Simulation summary

ZrCoNi₆ intermetallic (space group P4/mmm, No. 123) | PBEsol+DMFT | largest screened d-shell local moment in the paramagnetic phase: 1.570 Bohr magnetons | largest instantaneous d-electron local moment: 1.850 Bohr magnetons
C₁₂H₆N₂O₂S (space group P2₁/c, No. 14), at 2 GPa | HSE06+D3 | d_max from H to its first coordination shell: 1.082 Å | volume strain ε_V: -11.30 %
NbGe₂ (niobium germanide) (space group Pnma, No. 62) | DFT (r2SCAN) | formation energy: -0.25 eV per atom; vs experimental value: NbGe2 (hexagonal, P6222): formation enthalpy = -87.1 kJ/mol (298 K, derived from disproportionation temperature and thermodynamic data)
Ag2 Cd1 Se2 Si1 Te2 (space group C2, No. 5) | DFT (LDA) (remark: doubtful: it includes the strain energy of another functional's geometry) | formation energy: -0.16 eV per atom
S3 Sb2 (space group R3̄c, No. 167), at 1.5 GPa | DFT (PBEsol) (remark: doubtful: it relaxed to a cell whose proportions differ from the given one's by over 8%) | m_e*: 0.19 m0
Mg₂AgBr₅ (magnesium silver bromide) (space group Cmcm, No. 63) | DFT (PBEsol) | formation energy: -1.21 eV per atom
Ac2 Bi1 Cs2 Li4 Sb3 (space group Cm, No. 8) | DFT (PBEsol) (remark: doubtful) | m_e*: 0.42 m0
NbPtPb intermetallic (space group P6̄2m, No. 189) | DFT (r2SCAN) | electronic density of states near the Fermi level (within about 0.2 eV): 0.999 states/eV per atom